At the PBE level, dimagnesium silicate (Fd$\bar{3}$m, #227) (-2% equibiaxial strain in (001)) (remark: doubtful) shows a m$_h$* (harmonic average over directions) of 5.385 mₑ.

At the SevenNet-l3i5 (machine-learned potential) level, Ce$_3$HfO$_8$ (P4/mmm, #123) shows a cell volume per atom of 12.9 Å³ per atom.

At the PBE level, Dy$_4$CoCd (F$\bar{4}$3m, #216) shows a formation enthalpy of -0.26 eV/atom.

According to HSE06@PBE, Al$_2$SeS (P$\bar{6}$m2, #187) (+1.5% equibiaxial strain in (0001)) has a computed electronic band gap of 1.92 eV.

According to SevenNet-0 (machine-learned potential), Na$_2$As$_2$SnS$_6$ (P$\bar{3}$, #147) has an isotropic shear modulus μ (Hill approximation) of 8.17 GPa, a Young's modulus (Voigt–Reuss–Hill average) of 21.71 GPa, a C$_{11}$ of 54.33 GPa, a C$_{12}$ of 27.96 GPa, a C$_{13}$ of 6.53 GPa and a C$_{33}$ of 24.39 GPa.

According to HSE06, CuAu-ordered GaInSb$_2$ (pressurized to 1.5 GPa) has a computed smallest direct gap of 0.509 eV. In the lab, Ga0.5In0.5Sb (alloy, F-43m) at ambient pressure shows a band gap of 0.34 eV.

According to PBE+D3, Al2PAs (R3m) has a m$_h$* (harmonic average over directions) of 0.286 mₑ.

At the LDA level, Nb4C2PS (P-6m2) (-1.2% biaxial strain in the (0001) plane) shows a density of states N(E) averaged over approximately E$_F$ ± 0.2 eV of 0.429 states/eV per atom.

According to PBEsol, B-niobia (C2/c, #15) (ε_[100] = -1.5%, uniaxial) has a strain energy of 1.974 meV per atom and a tension-positive uniaxial stress of -3.403 GPa.

At the LDA level, ZnGeTe2 (R-3m) shows a computed electronic band gap of 0.00 eV.

According to GW (G0W0@PBEsol), MoSeTe (R3m) (+2.4% biaxial strain in the (0001) plane) has a computed electronic band gap of 0.77 eV.

According to MACE-MPA-0 (machine-learned potential), Fe$_5$CoNi$_2$B$_8$ (Pm, #6) (ε_[100] = +2%, uniaxial) has a strain energy of 1.834 meV per atom and a tension-positive uniaxial stress of 3.729 GPa.